DFT results

With r²SCAN, we obtain for cubic perovskite RbPbCl3 (space group Pm-3m) (at 0.5 GPa) a hole conductivity effective mass (directional harmonic mean) of 0.197 m_0.
Calculations on theta-alumina (+0.8% biaxial strain in the (001) plane) with SCAN yield a hole conductivity effective mass (directional harmonic mean) of 3.760 m_0.
With GLLB-SC, we obtain for antifluorite sodium selenide (-1% biaxial strain in the (110) plane) (remark: doubtful) a hole conductivity effective mass (directional harmonic mean) of 1.073 m_0.
Calculations on a two-dimensional (2D) nanosheet of W₃S₄Se₂ with GGA-PBEsol yield a hole conductivity effective mass (directional harmonic mean) of 0.437 m_0.
Calculations on AlGaIn₃P₅ (space group Imm2) (+3.6% shear strain between [100] and [010]) with LAK yield a hole conductivity effective mass (directional harmonic mean) of 0.280 m_0.
Calculations on In₈TeSSe₆ (space group Cm) (+1.6% biaxial strain in the (100) plane) with r2SCAN+D3(BJ) yield a hole conductivity effective mass (directional harmonic mean) of 0.185 m_0.
Calculations on SnGeO₂ (space group Aem2) with rev-vdW-DF2 yield a hole conductivity effective mass (directional harmonic mean) of 1.087 m_0.
Calculations on Al₄GaInAs₆ (space group C222) (+2.4% biaxial strain in the (001) plane) with r2SCAN+D4 yield a hole conductivity effective mass (directional harmonic mean) of 0.210 m_0, an E_strain of 9.144 meV atom⁻¹ and a mean biaxial stress (tension positive) of 2.537 GPa.
Calculations on LiNa5S6 (space group Amm2) with LDA yield a hole conductivity effective mass (directional harmonic mean) of 0.869 m_0.
Calculations on InCdScO₄ (space group R3m) (at 7.5 GPa) with LDA yield a hole conductivity effective mass (directional harmonic mean) of 1.905 m_0.
Calculations on PbGe₄STe₄ (space group R3m) with r²SCAN yield a hole conductivity effective mass (directional harmonic mean) of 0.278 m_0.
With GGA-PBE, we obtain for PbSnCe₂O₆ (space group R3) (remark: doubtful) a hole conductivity effective mass (directional harmonic mean) of 1.983 m_0.
With LDA, we obtain for Ge2SbScTe5 (space group P3m1) a hole conductivity effective mass (directional harmonic mean) of 0.110 m_0.
With r²SCAN, we obtain for SiGeO₄ (space group P1) (at 2 GPa) (remark: doubtful) a hole conductivity effective mass (directional harmonic mean) of 3.211 m_0.
Calculations on GaAl2PAs2 (space group Cm) with AM05 yield a hole conductivity effective mass (directional harmonic mean) of 0.228 m_0.
With r2SCAN+rVV10, we obtain for MgSnS₂ (space group P4mm) a hole conductivity effective mass (directional harmonic mean) of 0.761 m_0.
With GGA-PBE, we obtain for CdSiCS (space group P3m1) (-0.5% uniaxial strain along [0001]) a hole conductivity effective mass (directional harmonic mean) of 0.441 m_0, an E_strain of 0.345 meV atom⁻¹ and a uniaxial tensile stress (negative in compression) of -1.390 GPa.
Calculations on SnTi₂Ba₃O₉ (space group Amm2) (+0.8% uniaxial strain along [001]) with GGA-PBE (remark: doubtful) yield a hole conductivity effective mass (directional harmonic mean) of 1.372 m_0.
With optB88-vdW, we obtain for SnZrCa₂O₆ (space group I4/m) (remark: doubtful) a hole conductivity effective mass (directional harmonic mean) of 1.528 m_0.
Calculations on InGa2AlO6 (space group Cm) with revPBE (remark: doubtful) yield a hole conductivity effective mass (directional harmonic mean) of 4.400 m_0.
Calculations on W2MoO9 (space group Cmmm) (+1.6% biaxial strain in the (100) plane, other dimensions held) with GGA-PBE (remark: doubtful: the gap is so narrow that the bands may be inverted) yield a hole conductivity effective mass (directional harmonic mean) of 1.958 m_0.
Calculations on 33R-silicon carbide (-1% uniaxial strain along [1-100]) with LDA yield a hole conductivity effective mass (directional harmonic mean) of 0.701 m_0, an E_strain of 1.551 meV atom⁻¹ and a uniaxial tensile stress (negative in compression) of -4.816 GPa. Measurements on unstrained SiC (6H, P63mc) find a hole mass of 1 m_e (single overall value).
With GGA-PBEsol, we obtain for Mg₃HgS₄ (space group Pm) (at 4.5 GPa) a hole conductivity effective mass (directional harmonic mean) of 0.567 m_0.
Calculations on Ti₂BiKO₆ (space group Pmm2) with GGA-PBE (remark: doubtful) yield a hole conductivity effective mass (directional harmonic mean) of 1.430 m_0.
Calculations on Zr₂PbBaO₆ (space group Pmm2) with vdW-DF (remark: doubtful) yield a hole conductivity effective mass (directional harmonic mean) of 1.711 m_0.
Calculations on Zn₃CdS₄ (space group P3m1) (-1.2% uniaxial strain along [1-100]) with r²SCAN yield a hole conductivity effective mass (directional harmonic mean) of 0.550 m_0, an E_strain of 0.749 meV atom⁻¹ and a uniaxial tensile stress (negative in compression) of -0.947 GPa.
With LDA, we obtain for Zn₆CdMgO₈ (space group Cm) a hole conductivity effective mass (directional harmonic mean) of 0.521 m_0.
Calculations on NbNa₃O₈ (space group I-42m) (+1% biaxial strain in the (001) plane) with GGA-PBE (remark: doubtful) yield a hole conductivity effective mass (directional harmonic mean) of 5.851 m_0.
With rev-vdW-DF2, we obtain for InB₇N₈ (space group Cmm2) (at 4 GPa) (remark: doubtful) a hole conductivity effective mass (directional harmonic mean) of 0.705 m_0.
Calculations on TiZr₂HfO₈ (space group P-42m) (-0.75% biaxial strain in the (001) plane) with GGA-PBEsol (remark: doubtful) yield a hole conductivity effective mass (directional harmonic mean) of 2.381 m_0.
Calculations on MoWSe₂Te₂ (space group P3m1) (-0.75% uniaxial strain along [11-20]) with LDA yield a hole conductivity effective mass (directional harmonic mean) of 1.198 m_0.
Calculations on YAlN2 (space group P4/mmm) with LDA yield a hole conductivity effective mass (directional harmonic mean) of 0.232 m_0.